Calculated properties

Crystal, Symmetry, Case, Method, Remark, Result
Ta5MoN6, #174, "P_N defect, x_P = 16.7%", optB88-vdW, -, density of states within about 0.4 eV of the Fermi level 0.322 states/eV per atom
NbV4In, F-43m, "neutral Nb-on-In antisite, 24-atom cell", hybrid DFT (HSE06), -, density of states within about 0.4 eV of the Fermi level 0.829 states/eV per atom
Fe2Pd8Al, C2/m, -, DFT (r2SCAN), -, density of states within about 0.4 eV of the Fermi level 0.575 states/eV per atom; spin polarisation near the Fermi level -45.77 %; largest spin moment on one atom 3.509 μB
Sr3Ni4Cu4, #121, "Ca_Sr defect, 1 in every 9 substituted", SG4, "doubtful: the average over energy may be far from the value at the Fermi level itself, and can even change the other way", density of states within about 0.4 eV of the Fermi level 0.774 states/eV per atom
ScRhAu2, #139, "Zr_Sc defect, 1 in every 9 substituted", DFT (PBEsol), -, density of states within about 0.4 eV of the Fermi level 0.414 states/eV per atom
Mn3Fe4, #160, "Cr_Fe defect (site 3 of 4), x_Cr = 25%", r²SCAN+rVV10, not the ground state; doubtful, density of states within about 0.4 eV of the Fermi level 0.934 states/eV per atom; spin polarisation near the Fermi level -42.03 %; net spin moment of the cell 15.68 μB; largest spin moment on one atom 3.528 μB
Ti4RhPd, #123, "V_Ti[0] defect (next to 1 Pd, 4 Rh and 9 Ti), supercell of 54 atoms", hybrid DFT (HSE06), -, density of states within about 0.4 eV of the Fermi level 0.556 states/eV per atom
tungsten diarsenide (WAs2), #12, "W_As[0] defect (8-fold site), supercell of 36 atoms", hybrid DFT (HSE06), -, density of states within about 0.4 eV of the Fermi level 0.363 states/eV per atom
EuHgSnS4, #40, "Al_Hg defect, 1 in every 4 substituted", DFT (PBEsol), -, density of states within about 0.4 eV of the Fermi level 1.307 states/eV per atom; spin polarisation near the Fermi level 95.32 %; net spin moment of the cell 27 μB; largest spin moment on one atom 6.692 μB
La6In2NO, #225, "V_La[0] defect, supercell of 40 atoms", DFT (PBEsol), -, density of states within about 0.4 eV of the Fermi level 0.647 states/eV per atom
AgCuO2, #194, -, r²SCAN+rVV10, -, density of states within about 0.4 eV of the Fermi level 0.208 states/eV per atom; spin polarisation near the Fermi level 42.83 %; largest spin moment on one atom 0.981 μB
Ta2IrAl3, P63/mmc, -, DFT (PBEsol), -, density of states within about 0.4 eV of the Fermi level 0.539 states/eV per atom